{"formula": "Ba2CuHgO4", "sg": "P4/mmm", "case": "point defect Au_Cu, 1 in 4", "xc": "r2SCAN+rVV10", "DOS near EF (about ±0.4 eV) [states/eV per atom]": 0.118}
{"formula": "Cd2MgS2Se(100) surface", "sg": "Imm2", "case": "10.4 Å film", "xc": "mTASK", "conduction band minimum below the vacuum level [eV]": 2.65}
{"formula": "PTeY2", "sg": "R3m", "xc": "optB88-vdW", "DOS near EF (about ±0.4 eV) [states/eV per atom]": 0.434}
{"formula": "GaIrTiZn", "sg": "F-43m", "xc": "DFT (PBEsol)", "cell volume per atom [Å³/atom]": 14.2}
{"formula": "Ag4Sr(100) surface", "sg": "I4/mmm", "case": "4.3 Å film", "xc": "HISS+SOC", "VBM depth below vacuum [eV]": 3.89}
{"formula": "Mo3Ti2(100) surface", "sg": "C2/m", "case": "12.7 Å film", "xc": "DFT (r2SCAN)", "E_surf [J/m2]": 2.44}
{"formula": "CdO", "sg": "Fm-3m", "xc": "PET-OMat-S (machine-learned potential)", "B0 [GPa]": 123, "expt.": "bulk modulus 148 GPa (halite, static compression)"}
{"formula": "KNaAuAsO4", "sg": "I-4", "xc": "HSE12", "calculated bandgap energy [eV]": 2.31}
{"formula": "FeNi5Pt", "sg": "Imm2", "xc": "SevenNet-0 (machine-learned potential)", "formation energy from the elements [eV/atom]": -0.01}
{"formula": "Cs2TeCl4Br2", "sg": "I4/mmm", "xc": "hybrid DFT (HSE06)", "calculated largest gap near EF [eV]": 2.922, "calculated ε(lowest unoccupied) − ε(highest occupied) [eV]": 2.922}
{"formula": "As2Ir2Sr", "sg": "I4/mmm", "xc": "DFT (r2SCAN)", "formation energy from the elements [eV/atom]": -0.70}
{"formula": "AlGa4PSb4", "sg": "Imm2", "case": "point defect V_Sb[0] (site 2 of 4), 30-atom cell", "xc": "r2SCAN+D3(BJ)-ATM", "calculated largest gap near EF [eV]": 0.457, "calculated ε(lowest unoccupied) − ε(highest occupied) [eV]": 0.000}
{"formula": "Ag2Pd7", "case": "(10-11) slab, about 11 Å thick ({311} on the underlying cubic axes), with Au for the outermost Ag", "xc": "hybrid DFT (HSE06)", "workfunction [eV]": 5.11}
{"formula": "Hf2Ir3Mg(110) surface", "sg": "P4/mmm", "case": "4.4 Å film", "xc": "DFT (r2SCAN)", "average nearest-neighbour interatomic distance [Å]": 2.653, "distance between the top and bottom atomic planes of the slab [Å]": 2.361, "minimum atomic pair distance r_min [Å]": 2.601}
{"formula": "AgRu", "sg": "R-3m", "xc": "CHGNet 0.3.0 (machine-learned potential)", "cell volume per atom [Å³/atom]": 16.1}
{"formula": "CoMnSiV", "sg": "F-43m", "xc": "optPBE-vdW", "remark": "doubtful: it includes the strain energy of another functional's geometry", "formation energy from the elements [eV/atom]": -0.42}
{"formula": "MnCo4Al3", "sg": "R-3m", "xc": "DFT (PBEsol)", "net magnetic moment μ [μB per atom]": 0.52}
{"formula": "Sr2AuCu", "sg": "P21/m", "case": "(010) surface, 8.9 Å film", "xc": "DFT (r2SCAN)", "E_surf [J/m2]": 0.64}
{"formula": "BeHg3S4(100) surface", "sg": "I-42m", "case": "5.6 Å film", "xc": "DFT (r2SCAN)", "conduction band minimum below the vacuum level [eV]": 4.98}
{"formula": "FePd14Ta", "sg": "P4/mmm", "xc": "DFT (r2SCAN)", "length of lattice vector a [Å]": 5.561, "c lattice constant [Å]": 7.711}
{"formula": "Cd6Zn6S9TeSe2", "sg": "P31m", "xc": "MACE-MPA-0 (machine-learned potential)", "Voigt–Reuss–Hill shear modulus [GPa]": 19.86, "Hill Young's modulus EH [GPa]": 52.96, "ω_max(Γ) of the simulation cell [cm^-1]": 302.2, "energy relative to the composition-weighted average of Cd2Zn2S3Se and Cd2Zn2S3Te in their P3m1 forms [meV atom⁻¹]": 0.697, "VRH Poisson's ratio": 0.333, "isotropic aggregate VP [km/s]": 4.146}
{"formula": "CdHK2Sb", "sg": "P21/m", "xc": "hybrid DFT (HSE06)", "calculated bandgap energy [eV]": 1.52}
{"formula": "Nb4CoRu3Al2", "sg": "C2", "xc": "PET-OMat-S (machine-learned potential)", "formation energy from the elements [eV/atom]": -0.21}
{"formula": "Lu2O7SeV2", "sg": "P1", "case": "far pair", "xc": "DD-RSH-CAM", "calculated largest gap near EF [eV]": 3.001, "calculated ε(lowest unoccupied) − ε(highest occupied) [eV]": 3.001}
{"formula": "ThCr2Si2-type Co2Si2Sr", "xc": "DFT (PBEsol)", "DOS near EF (about ±0.2 eV) [states/eV per atom]": 0.445}
{"formula": "AgAu2Cu2Ni4", "sg": "Cm", "xc": "hybrid DFT (HSE06)", "remark": "doubtful: it includes the strain energy of another functional's geometry", "energy relative to the composition-weighted average of Ni4Au2Ag3 and Ni4Au2Cu3 in their C2/m forms [meV atom⁻¹]": 5.980}
{"formula": "Mg3N3W", "sg": "Cmcm", "xc": "r2SCAN+D3(BJ)-ATM+SOC", "cell volume per atom [Å³/atom]": 11.4}
{"formula": "Al2MgSe2Te2", "sg": "C2", "xc": "DFT (PBEsol)", "remark": "doubtful", "hole conductivity effective mass (directional harmonic mean) [m_e]": 0.375}
{"formula": "Ta2W3C5", "sg": "P-6m2", "case": "neutral C interstitial, 40-atom cell", "xc": "hybrid DFT (HSE06)", "DOS near EF (about ±0.4 eV) [states/eV per atom]": 0.263}
{"formula": "BCaPdPt3", "sg": "P6/mmm", "case": "point defect Sr_Ca (18-fold site), 16.7% Sr", "xc": "vdW-DF3-opt1", "DOS near EF (about ±0.4 eV) [states/eV per atom]": 0.435}
{"formula": "Ba3Si4Zn4", "sg": "Immm", "case": "point defect V_Zn[0] (3-fold site), 33-atom cell", "xc": "AM05", "DOS near EF (about ±0.4 eV) [states/eV per atom]": 0.369}
{"formula": "orthorhombic bismuth metasilicate", "sg": "Cmc21", "case": "point defect Ti_Bi, 1 in 8", "xc": "r2SCAN-L", "total spin magnetic moment of the cell [μ_B]": 1, "largest local spin magnetic moment μ_spin [μ_B]": 0.854}